Computed values

| formula | symmetry | functional | magnetic ions' share of the states at the poorer edge of the gap by DMFT, taken as 0 if there is no gap or a wide band sets it [%] |
|---|---|---|---|
| Fe3Ru | P-6m2 | PBEsol+DMFT at 600 K with a fixed double counting | 0.00 |